First-principles data

LiAlCr2V2O8 in C2221
functional: r2SCAN+U
magnetic moment per atom: 0.14 μB/atom